Simulation summary

compound	theory	interface energy E_int [J/m²]
V on InAs(001)	r2SCAN	-0.12
YRh on Ge(100)	r2SCAN	-0.30
Mo₅Si₃ on Si(111), with In segregation	r2SCAN	1.37
LaOs₂ on CdS(0001)	r2SCAN	-1.71
ScNi on InGaP₂(001)	r2SCAN	-1.20
Y₅Si₃ on Si(111), with Au segregation	r2SCAN	-0.08
Cr₃Si on Si(110), with Zr segregation	r2SCAN	0.98
YGa₂ on AlGaN₂(0001)	r2SCAN	1.12
HfB₂ on AlGaN₂(000-1)	r2SCAN	0.11
ZrCu₅ on AlN(10-10)	r2SCAN	1.55
TiGa₃ on Si(111)	r2SCAN	1.07
Nb₃Rh on diamond(111)	r2SCAN	3.50
Be on 4H-SiC(000-1)	r2SCAN	2.05
Ti on Ge(110)	r2SCAN	-1.49
Y₅Sn₃ on 4H-SiC(0001)	r2SCAN	1.78
TiN on AlP(001)	r2SCAN	1.96